First-principles data

| formula | symmetry | method | remark | E_mix (ref. Ba₂WO₃F₄ and Ca₂WO₃F₄, both Cc) [meV/atom] |
|---|---|---|---|---|
| triclinic Ba₃CaW₂O₆F₈ | #1 | PET-OMAD-S (machine-learned potential) | doubtful: the cell and its end members may not have kept one structure | 8.570 |